Calculated properties

gaseous Si(GeH3)(OMe)3, name: (germyl)trimethoxysilane by r²SCAN-D4//ωB97X-D3(BJ) (remark: not checked against measurements; the ion is at best metastable) -> adiabatic electron affinity -0.36 eV, negative-ion vertical detachment energy 1.00 eV
gaseous Mo(OH)4, name: tetrahydroxomolybdenum by r²SCAN-D4//ωB97X-D3(BJ) (remark: not checked against measurements; a ground state's spin is unsure) -> adiabatic electron affinity 0.68 eV, negative-ion vertical detachment energy 1.85 eV
gaseous B(iPr)Cl2, name: dichloro(isopropyl)borane by PBE0-D3(BJ)//ωB97X-D3(BJ) (remark: not checked against measurements) -> adiabatic electron affinity 0.22 eV, negative-ion vertical detachment energy 1.28 eV
gaseous C7H5F2 (SMILES F[C](F)c1ccccc1) by ωB97M-V//ωB97X-D3(BJ) (remark: not checked against measurements) -> adiabatic electron affinity 1.02 eV
gaseous RuClBr3, name: tribromochlororuthenium by r²SCAN-D4//ωB97X-D3(BJ) (remark: not checked against measurements; a ground state's spin is unsure) -> adiabatic electron affinity 3.81 eV, negative-ion vertical detachment energy 4.08 eV
gaseous Te(SMe), name: (methanethiolato)tellurium by ωB97M-V//ωB97X-D3(BJ) (remark: not checked against measurements) -> adiabatic electron affinity 1.92 eV
gaseous AlH2(NH2), name: amidodihydridoaluminium by ωB97M-V//ωB97X-D3(BJ) (remark: not checked against measurements; the ion is at best metastable) -> adiabatic electron affinity -0.28 eV, negative-ion vertical detachment energy 0.38 eV
gaseous SnMe3(NC4H8), name: trimethyl(pyrrolidino)tin by B2GP-PLYP-D3(BJ)//ωB97X-D3(BJ) (remark: not checked against measurements; the ion is at best metastable) -> adiabatic electron affinity -0.47 eV, negative-ion vertical detachment energy 0.92 eV
gaseous SiMe2(CF3), name: dimethyl(trifluoromethyl)silicon by B2GP-PLYP-D3(BJ)//ωB97X-D3(BJ) -> adiabatic electron affinity 1.65 eV
gaseous CH2CHO, name: vinoxy radical by PBE0-D3(BJ)//ωB97X-D3(BJ) (remark: this method's mean absolute error is over its lab check's limit) -> adiabatic electron affinity 1.71 eV
gaseous TiCpMe, name: (cyclopentadienyl)(methyl)titanium by PBE0-D3(BJ)//ωB97X-D3(BJ) (remark: not checked against measurements; a ground state's spin is unsure; more diffuse functions might bind the anion more) -> adiabatic electron affinity 0.33 eV, negative-ion vertical detachment energy 0.33 eV
gaseous Cu(OH2), name: aquacopper by ωB97M-V//ωB97X-D3(BJ) (remark: not checked against measurements) -> adiabatic electron affinity EA_ad (anion fragments into a weakly bound complex) 1.32 eV